We ran optB88-vdW on a neutral Te-on-Pb antisite (site 2 of 4) in Pb4CdSTe4 (space group Cm) (30-atom cell, from the pure elements) (remark: doubtful: it includes the strain energy of another functional's geometry) and found that its formation energy is 2.01 eV.
When a neutral Se-on-Sn antisite (site 2 of 4) in Sn4S5Se3 (space group P3m1) (36-atom cell, from the pure elements) is calculated with LDA (remark: doubtful: it includes the strain energy of another functional's geometry), the formation energy is 1.63 eV.